LiCo₂GaO₄ (C2/m), at 4 GPa by GGA-PBEsol -> a-axis lattice constant 10.85 Å, unit cell dimension b 2.798 Å, lattice parameter c 5.043 Å, density 5.912 g/cm3, mean NN distance 1.923 Å, shortest Ga nearest-neighbour distance 2.095 Å